[ωB97X-D3(BJ)] gaseous SeH(iPr)⁺, doublet, cation of: hydrido(isopropyl)selenium: Se-H distance (center to ligand) = 1.475 Å, Se-C distance (center to ligand) = 1.955 Å, C-Se-H angle = 95 degrees
[ωB97X-D3(BJ)] gaseous SeHCl⁻, doublet, anion of: chlorohydridoselenium: Se-H distance = 1.462 Å, Se-Cl distance = 2.793 Å, Cl-Se-H angle = 84 degrees